Calculations on oxygen vacancy in amorphous InGaZnO4 (cooling rate 270 K/ps) (average of 4 sites, O surrounded by 2 In + 1 Ga) with HSE06 (remark: a learned potential made the glass; not checked against measurements; the RPA puts such levels lower in energy; some of its traps are shallow in r2SCAN, and may ionise in a larger cell) yield a position of the +2/0 charge-state transition below the conduction band bottom, once each charge state has taken any downhill hop of 0.03 eV.